The fluorine-boron pair (F_{N}–B_{Ga}) in wurtzite gallium mononitride (charge +1, spin 1/2, about C1 symmetry, nucleus: Ga with 3 N at 1.91 to 1.92 Å and 1 F at 1.97 Å, 3.33 Å from the atom with the most spin) was studied in DFT-HSE06 (remark: this charge is never the stable one; the isotropic part lacks core polarization), where its smallest-magnitude principal value of the ⁶⁹Ga hyperfine tensor equals 80.3 MHz, its intermediate-magnitude principal value of the ⁶⁹Ga hyperfine tensor equals 81.5 MHz and its ⁶⁹Ga A-tensor eigenvalue of largest magnitude equals 110 MHz.
Within rev-vdW-DF2, an ordered monolayer of the sulfonic acid C4H10O3S (R-SO3H → RSO3* + H*, R = butyl, H* on a surface anion) on bare β-Ga2O3(010) (3-molecule cell, 4.37 molecules/nm²) (remark: this kind of calculation missed its lab check) is found to have a monolayer thickness d between the uppermost atoms of the uncoated substrate and of the molecules, neglecting H of 6.8 Å.
Within r2SCAN+rVV10, the reaction CH3* + H* → CH4(g) (recombinative desorption) at two top atoms that face each other across a trough (Si-CH3 and Ge-H) on otherwise passivated Si(110):H surface (cell area 1.25 nm²) (remark: its k-points omit Γ, so the gap may be too wide) is found to have an E_LUMO of the reacted slab vs. vacuum (any gas-phase product removed) of -4.04 eV.
Ge on Si's site next to Te on Si's site in diamond cubic Si (Fd-3m) (charge +1, spin 1/2, about C3v symmetry, nucleus: Si with 4 Si at 2.36 Å, 4.47 Å from the atom with the most spin, mean of 3 alike) was studied in DD-PBE0 on HSE06 geometries (remark: probably depends on the cell's size; sensitive to the k-mesh), where its spin-up minus spin-down electron count in the atom's Voronoi cell equals 0.002 electrons.
An O atom (bonded to H and C; accepting an H bond from O, donating an H bond to O) of intact adsorbed acetylacetone (enol) on hydroxylated α-Al2O3(0001) substrate with 5.1 × 10¹⁴ terminal and 5.1 × 10¹⁴ bridging OH groups per cm² (coverage = 0.73/nm2) was studied in r2SCAN+rVV10 (remark: a bond of the surface opens), where its r(O-H) equals 1.05 Å, its r(O-C) equals 1.31 Å, its length of the hydrogen bond accepted from oxygen, measured between H and the acceptor equals 2.04 Å, its d(H···O) of the donated H-bond equals 1.44 Å and its height above the topmost non-hydrogen atom of the adsorbate-free surface equals 0.6 Å.
Within DFT-PBEsol, the band of the antisymmetric C-H stretch of CH3 bonded to O (6 modes per cell) at the reacting site before the step O-Hf(OMe)3* + H2O → O-Hf(OH)(OMe)2* + MeOH (earlier: Hf(OMe)4 monomer binds at O-H and loses OMe as MeOH) on α-cristobalite SiO2(101) with 4.9 single silanols per nm² (1.6 nm² cell) (remark: not checked against measurements) is found to have an infrared intensity per cell for polarization perpendicular to the surface of 24 km/mol.
Within RPBE//rev-vdW-DF2, the reaction Al(CH3)2Cl* → Al(CH3)2* + Cl* on Al-terminated γ-TiAl(110) precovered with 6.6 I per nm² (1.37 nm² cell) (remark: the surface itself rearranges; the layer rearranges into a higher form than its reference, and a lower one may exist; may include a further rebuilding of the surface; any barrier to entering the layer is left out) is found to have an ETS relative to the gas-phase reactant of 0.83 eV.
Within DFT-r2SCAN, the recoil ejection of ZrF from the surface of fluorinated m-ZrO2(-111) slab with F coverage of 18.0 nm⁻² (outward normal recoil of the whole ZrF group, 3 Zr-O and 4 Zr-F bonds to the surface, Zr 1.80 Å below the highest atom, 1.33 nm² cell at 0 K) is found to have a mean Zr–O anchoring bond length, pre-kick of 2.14 Å, a mean Zr–F anchoring bond length, pre-kick of 2.29 Å, a r(Zr–F) within the group, before the kick of 1.90 Å, a group Bader charge q_Bader before recoil of 2.13 e, a pre-recoil Bader charge QB of the Zr that receives the kick of 2.77 e and an average QTAIM charge of the F atoms directly bonded to it before the impulse of -0.75 e.
Within r2SCAN+rVV10//rev-vdW-DF2, the surface step Ru(acac)3* → Ru(acac)2* + acac* on a slab of Ru(10-15) carrying 5.9 preadsorbed NH per nm² (1.69 nm² cell, acac: acetylacetonate) (remark: the same calculation in rev-vdW-DF2 missed its lab check on clean surfaces' barriers; the layer rearranges into a higher form than its reference, and a lower one may exist; the search may have missed a lower arrangement of the layer) is found to have a barrier height from the adsorbed reactant to the transition state of 0.36 eV and an ETS relative to the gas-phase reactant of -2.76 eV.
An O atom (neighbours In at 2.09 Å (which has 6 O), In at 2.16 Å (5 O), In at 2.19 Å (5 O), In at 2.26 Å (6 O)) in non-crystalline In2O3 (no defects, quench #7) was studied in LAK ΔSCF on r2SCAN geometries (remark: not checked against measurements; a learned potential made the glass), where its O 1s core-level shift (CLS) from the mean O binding energy in the pristine film equals 0.25 eV.
C on N's site next to Li on Al's site in wurtzite AlN (P63mc) (charge -2, C3v symmetry, atom: the defect's C, with 3 Al and 1 Li as neighbours) was studied in DFT-r2SCAN, where its on-site IFC along the stiffest principal axis (rest of the lattice fixed) equals 26.4 eV/Å², its second-largest eigenvalue of the single-atom Hessian (all other atoms frozen) equals 26.3 eV/Å² and its lowest eigenvalue of the single-atom Hessian (all other atoms frozen) equals 10.1 eV/Å².
A platinum-for-silicon substitution (Pt_{Si}) in 4H-carborundum (4H polytype, charge +1, spin 1/2, on the hexagonal site of Si, about Cs symmetry, nucleus: C with 4 Si at 1.87 to 1.89 Å, 4.77 Å from the atom with the most spin, mean of 2 alike) was studied in r2SCAN on HSE06 geometries (remark: in a test radical the isotropic part was over 25% off the all-electron value), where its carbon-13 contact hyperfine coupling equals 14.3 MHz and its ¹³C anisotropic hyperfine parameter b (A∥ = a + 2b) equals 2.00 MHz.
Within DFT-r2SCAN, magnesium diffusing by the vacancy mechanism in Nb4N3 (niobium nitride) (I4/mmm) (occupying the Nb lattice site, associated with a missing Nb atom) is found to have a q_Bader(Mg) at the transition state of 1.71 e, a μ(Mg) at the transition state of 0 μ_B, a V_rel (saddle point) of -2.8 Å^3 and a shortest Mg–N separation in the transition-state geometry of 2.11 Å.
Within r2SCAN+rVV10, the reaction Al(CH3)2* + H* → AlCH3* + CH4(g) (elimination from an adsorbed fragment; the group's CH3 leaves with the other site's H) at two bonded surface atoms (In-H and N-Al(CH3)2) on otherwise adsorbate-free InN(10-10) surface (1.61 nm² supercell) (remark: not checked against measurements; the initial surface has a lower form; the surface rearranged as it relaxed) is found to have a reaction energy to the separated products of -0.01 eV and a reaction energy to the adsorbed products, before desorption of -0.25 eV.
The hydrogen-yttrium pair (H_{i}–Y_{Hf}) in hafnium zirconate (Pc) (polar orthorhombic phase, Hf and Zr in alternate (001) planes, charge -1, spin 1/2, about C1 symmetry, nucleus: O with 1 Hf at 2.10 Å, 2 Zr at 2.13 to 2.20 Å and 1 Y at 2.38 Å, 2.2 Å from the atom with the most spin) was studied in DD-PBE0 on HSE06 geometries (remark: this charge is never the stable one), where its isotropic hyperfine interaction with the oxygen-17 nucleus equals -8.72 MHz, its ¹⁷O dipolar hyperfine coupling T (A∥ = a_iso + 2T) equals -5.62 MHz, its ¹⁷O CQ equals 1.72 MHz and its spin-up minus spin-down electron count in the atom's Voronoi cell equals 0.052 electrons.
Within RPBE on r2SCAN geometries, the recoil ejection of W from the surface of clean W(110) surface after addition of 7.1 Cl/nm² (kick along the outward normal to W, 10 W-W and 2 W-Cl bonds to the surface, 1.93 Å below the highest atom, 0.85 nm² cell at 0 K) (remark: the same calculation in r2SCAN missed its lab check on differences between elements' cohesive energies; the free atom's calculated spin isn't the real one's) is found to have a neutral W removal energy at frozen geometry of 8.55 eV.
Within HSE06-D3(BJ)//r2SCAN+rVV10, the reaction O-H* + O-WF5* → (O)2WF4* + HF (later ligand exchange; following O-H* + WF6 → O-WF5* + HF; the grafted W is bonded to two O of the surface) on hydroxylated monoclinic HfO2(-111), with 2.3 terminal OH and 2.3 bridging OH per nm² (cell area 1.31 nm²) is found to have a theoretical energy gap of the unreacted thin slab including surface states of 4.94 eV, a vacuum-aligned highest occupied eigenvalue of the initial slab of -8.60 eV, an energy of the slab's lowest unoccupied state relative to the vacuum level before reaction of -3.66 eV, a theoretical thin-slab Eg at the TS including surface states of 3.79 eV, a theoretical HOMO–LUMO gap of the thin slab after reaction (including surface states, any gaseous by-product removed) of 3.58 eV and a slab HOMO energy vs. vacuum after reaction (any gas-phase product removed) of -7.89 eV.
Within harmonic transition-state theory on r2SCAN+rVV10//rev-vdW-DF2, adsorbed SiHCH3 splitting into adsorbed CH3 and SiH on tetragonal MoSi2(110) with Mo/Si termination (remark: the same calculation in rev-vdW-DF2 missed its lab check on barriers) is found to have a log10 k_fwd (s⁻¹) at 200 °C of 1.0, a log10 k_fwd (s⁻¹) at 300 °C of 3.0, a log10 k_fwd (s⁻¹) at 400 °C of 4.4 and a log10 of the reverse rate constant in s⁻¹ at 300 °C, per site at unit coverages of 8.9.
Within HSE06 on r2SCAN geometries, a hydroxyl's H at interstitial H (charge -1; with two electrons trapped on metals) in amorphous In-Zn oxide (In:Zn = 2:1) (remark: such values missed their lab check, which had only other elements; a learned potential made the glass; most sites may ionize in a larger cell; some sites aren't minima in HSE06; most sites include a lasting rearrangement of the glass; most sites are probably less stable than at charge +1) is found to have a mean magnitude of the nuclear quadrupole coupling constant C_Q of ²H over the 6 sites whose O is bonded to 3 In of 0.234 MHz, a ²H nuclear quadrupole coupling constant C_Q for H on O coordinated to 1 In and 1 Zn (mean absolute value, 3 sites) of 0.223 MHz and a ²H nuclear quadrupole coupling constant C_Q for H on O coordinated to 1 In and 2 Zn (mean absolute value, 9 sites) of 0.261 MHz.
Within DFT-r2SCAN, an iron-for-titanium substitution (Fe_{Ti}) in rutile titanium(IV) oxide (P42/mnm) (spin state with total moment 3 μB for defect charge +1 and 4 μB for defect charge 0) (remark: one charge is never the lowest (negative U); the spin is unsure; depends on the cell's size; from an extrapolated curve; such barriers missed their lab check, and real ones can be far lower) is found to have a Marcus barrier for electron capture in charge state +1 of 0.24 eV.
Solute Fe atoms in vanadium(III) nitride (P-6m2) (Δμi ≤ 0 and vacancy E_f ≥ 0 as the only bounds on the rich limits, no limits from other compounds) was studied in PBEsol on r2SCAN geometries (remark: the same calculation in r2SCAN missed its lab check; this route is in doubt), where its equilibrium Ea for N-vacancy-assisted diffusion from the ground-state site, V-rich equals 5.47 eV and its equilibrium Ea for N-vacancy-assisted diffusion from the ground-state site, N-rich equals 13.74 eV.
the reaction cyclo[CCCH2CCHCHCHCH]* → CH2CCHCHCHCHCC* on Al/Cu-terminated θ-CuAl2(101) was studied in harmonic transition-state theory on RPBE//rev-vdW-DF2, where its log10 k_fwd (s⁻¹) at 200 °C equals 3.1, its log10 k_fwd (s⁻¹) at 300 °C equals 5.1, its log10 k_fwd (s⁻¹) at 400 °C equals 6.5 and its log10 of the reverse rate coefficient in s⁻¹ at 300 °C equals 8.3.
Within PBEsol on HSE06 geometries, platinum in an interstitial position (Pt_{i}) in zinc-blende gallium monoarsenide (F-43m) (charge +1, spin 1/2, about C1 symmetry, nucleus: As with 4 Ga at 2.41 to 2.47 Å, 3.93 Å from the atom with the most spin) is found to have an eQV_zz/h at the ⁷⁵As nucleus of 23.7 MHz and a spin-up minus spin-down electron count in the atom's Voronoi cell of 0.028 electrons.
(chd)Ir* -> Ir* + chd* on iridium(100) (chd: 1,3-cyclohexadiene) was studied in rev-vdW-DF2 (remark: this method missed its lab check; the barrier may be too low, as DFT didn't follow the whole path; the saddle is mainly another motion than the bond's breaking), where its barrier height from the adsorbed reactant to the transition state equals 1.16 eV.
gas-phase Fe(CO)4(N2) fragmentation yielding Fe(CO)3(N2) and CO was studied in B2GP-PLYP-D3(BJ)//ωB97X-D3(BJ) (remark: not checked against measurements; the double hybrid and the other functionals disagree; spin-contaminated), where its D_0 equals 3.24 eV.
A Si dangling bond (backed by two Si and one Ge, a model of the Pb1 centre) near the interface of SiO2/Si0.75Ge0.25(001) interface with the Si0.75Ge0.25 strained to Si (1.0 Å into the Si0.75Ge0.25 from interface 1, total charge 0, reaction: Si-Cl + H2O → Si-OH + HCl) was studied in DFT-HSE06 (remark: one path at one site in one model; not checked against measurements), where its initial-state energy EIS referenced to the isolated neutral passivated dangling bond and H2O(g) equals -0.13 eV, its ETS − [E(neutral passivated site) + E(H2O, gas)] equals 1.11 eV and its ΔE of the final state (reference: passivated site alone at q = 0 and free H2O) equals 0.44 eV.
The reaction Ta-O + HCl → Ta-Cl + H-O of one molecule with one Ta-O bond in glassy Ta2O5 (mean of representative bonds, n = 3) was studied in r2SCAN on r2SCAN+rVV10 geometries (remark: the same calculation in r2SCAN+rVV10 missed its lab check on reaction energies; a learned potential made the glass; the search is unsure in glasses with a metal; many such bonds gave no path; at some sites the attacked bond doesn't fully break), where its ΔEr with respect to the isolated gas molecule and the empty glass host (exothermic if < 0) equals 1.45 eV.
Within DFT-HSE06, an O vacancy with added 2 H near the interface of HfO2/SiO2 on Si0.75Ge0.25(001) strained to Si (2.8 Å into the amorphous SiO2 from interface 1, the upper (001) face of Si0.75Ge0.25 against SiO2) (remark: one site in one model; not checked against measurements) is found to have a binding energy (positive if bound) relative to 2 separate atoms of interstitial H 1.2 Å into the amorphous SiO2 (Fermi level at the VBM of Si0.75Ge0.25) of 3.15 eV, a binding energy (positive if bound) relative to 2 separate atoms of interstitial H 1.2 Å into the amorphous SiO2 (Fermi level at mid-gap of Si0.75Ge0.25) of 2.23 eV and a binding energy (positive if bound) relative to 2 separate atoms of interstitial H 1.2 Å into the amorphous SiO2 (Fermi level at the CBM of Si0.75Ge0.25) of 1.32 eV.
A knocked-on oxygen atom in indium gallium zinc oxide (layered, Ga/Zn-ordered structure, axes b < a < c, bonded to 1 Ga and 3 In, 182-atom cell at 0 K, kicked along [-1 0.76 0.51], 20° from pointing at a bonded neighbour, on a line that passes 0.8 Å from the In atom 2.1 Å ahead) was studied in r2SCAN molecular dynamics (remark: may be off, as a trajectory didn't conserve energy well), where its peak kinetic energy of any non-PKA atom (29.7 eV recoil) equals 6.1 eV.
Within DFT-PBEsol, randomly distributed Mo_Ta substitutional defects in elemental tantalum (Im-3m) (defect-to-lattice-site ratio 6.0:100) is found to have a root mean square deviation (RMSD) of atomic positions from the lattice sites of 0.04 Å and a peak principal strain w.r.t. the perfect crystal of equal volume, any cell, error up to 2 percentage points of 0.3 %.
Within LAK on r2SCAN geometries, an O atom (bonded to 2 In and 2 Ga; 3.21 Å from the defect) at an O vacancy holding one H (charge +1; as H on metal; the missing O was bonded to 4 In; nearest metals In at 2.1 Å, In at 2.3 Å, In at 2.5 Å, In at 2.6 Å and Ga at 3.3 Å) in amorphous In-Ga-Zn oxide (In:Ga:Zn = 4:1:1) (remark: such values missed their lab check; a learned potential made the glass) is found to have a ¹⁷O NMR quadrupolar coupling parameter C_Q of 4.23 MHz.
Within r2SCAN+rVV10 with PBEsol's Born charges and ε∞, a (111)-stacked superlattice of perovskite-structured CaTiO3 and CaHfO3 (alternating 3 and 1 cation layers, zero-stress cell, space group P21/c, pseudocubic axes a ≤ b ≤ c, single domain, 0 K, constant strain) (remark: this method missed its lab check; r2SCAN+rVV10 overestimates undoped CaTiO3's permittivity) is found to have a ⟨εs⟩ of 112, a zero-frequency relative permittivity along the layer normal of 89.4, an εa(0) of 102, a static relative permittivity along the b axis of 116 and a static dielectric tensor component εcc of 116.